DFT results

Task: estimate the DFT (PBEsol) result for Sc₄Si₂TeSe in P2/m, monoclinic.
Answer: cell volume per atom 21.0 Å^3/atom